At the r²SCAN level, the C–Re complex (C$_{\mathrm{S}}$–Re$_{\mathrm{Mo}}$) in 2H-MoS$_{2}$ [#194] (2H polytype, at the measured lattice, charge -1) (remark: such values missed their lab check, which had only other elements) shows a S 2p ΔBE (initial state, defective minus perfect crystal, 2-atom average at 4.0 Å from the defect center) of -0.51 eV, a Mo 3d XPS binding energy shift from the pristine host (initial-state approximation, one atom 4.1 Å away from the defect center) of -0.39 eV and a S 2p ΔBE (initial state, defective minus perfect crystal, 2-atom average at 4.4 Å from the defect center) of -0.46 eV.